Calculated properties

Within r²SCAN+rVV10, NiMnSe₄ (space group P2/m) is found to have a number of electrons in occupied 3d states per Ni atom of 8.6, a mean energy of the filled nickel 3d states measured from the Fermi level of -2.89 eV, a number of electrons in occupied 3d states per Mn atom of 5.3, a mean energy of the filled manganese 3d states measured from the Fermi level of -3.58 eV, a number of electrons in occupied 4p states per Se atom of 4.4 and a mean energy of the filled selenium 4p states measured from the Fermi level of -3.46 eV.
LaAu₇Zn₅ (space group Imm2) was studied in DFT (r2SCAN), where its average net Bader charge per La atom equals 1.71 e, its average net Bader charge per Au atom equals -0.56 e and its average net Bader charge per Zn atom equals 0.44 e.
RuOF₂ (space group P2₁/c) was studied in r²SCAN shifted to the HSE06 gap, where its refractive index n along [100] at λ = 589 nm equals 2.25, its n(589 nm, E ⊥ ab) equals 3.24 and its n (E ∥ b, λ = 589 nm) equals 4.18.
Sr₄SnBi (space group P4/mmm) was studied in DFT (r2SCAN), where its μ_0M_s equals 0.033 T and its spin polarization of the density of states at the Fermi level equals 8 %.